Simulation summary

With GGA-PBEsol, we obtain for Ag3SnF7 in Cm (at 8 GPa) a lattice constant b of 7.042 Å, a lattice constant c of 5.907 Å, a density of 6.921 g/cm³, a mean distance to the nearest neighbour of 2.104 Å and a change in volume of -11.63 %.
With PET-OMAD-S (machine-learned potential), we obtain for LaYP2 in P4/mmm a volume of 24.6 Å³/atom.
With PET-MAD-S 1.6 (machine-learned potential), we obtain for In₄AsPBi₂ in No. 82 (+0.75% (001) biaxial strain) a volume of 32.3 Å³/atom.
With r²SCAN, we obtain for intermetallic LaCo₄Al₃ in No. 166 a density of states within about 0.2 eV of the Fermi level of 0.710 states/eV per atom.
Calculations on intermetallic Co₃Zn in No. 123 with r²SCAN yield a lowest optical phonon at the zone centre (negative if imaginary) of 143.8 cm⁻¹.
Calculations on intermetallic Ba₄Sr₆PdPt in No. 12 with GGA-PBEsol (remark: doubtful: it relaxed to a cell whose proportions differ from the given one's by over 8%) yield a density of states within about 0.4 eV of the Fermi level of 1.024 states/eV per atom, a highest zone-centre vibration of the computed cell of 144.3 cm⁻¹ and an energy of mixing from Ba2Sr3Pd and Ba2Sr3Pt in the Immm structure of -1.087 meV/atom.
With MACE-MPA-0 (machine-learned potential), we obtain for intermetallic VRhGa in No. 107 (remark: without LO-TO splitting) a highest zone-center phonon of 245 cm-1.
Calculations on Be3ZnSeTe3 in Pm (+2% biaxial strain in the (100) plane) with PET-OMAD-S (machine-learned potential) yield an energy relative to the unstrained cell of 6.857 meV/atom and a mean in-plane stress, positive in tension of 2.433 GPa.
Calculations on Mg2Al2Te4Se in P-3m1 (+1% uniaxial strain along [1-100]) with r2SCAN+D3(BJ) yield a volume of 28.4 Å³/atom.
Experimentally, unstrained As2Te3 (amorphous) has an optical gap of 0.83 eV (298 K, from (αħω)^1/2 extrapolation). Calculations on rhombohedral arsenic telluride (under biaxial strain of +1.6% in the (0001) plane, other dimensions fixed) with HSE06+D3(BJ) yield a calculated band gap of 0.27 eV.
With GGA-PBEsol, we obtain for intermetallic Ca₂PtSn in No. 123 a shear modulus (Hill average) of 27.35 GPa, a Young's modulus (Hill average) of 70.05 GPa, an elastic constant C11 of 79.54 GPa, an elastic constant C12 of 37.70 GPa, an elastic constant C13 of 39.62 GPa and an elastic constant C33 of 86.82 GPa.
With RS-DDH, we obtain for disodium cyanamide in No. 12 a calculated smallest direct gap of 6.039 eV.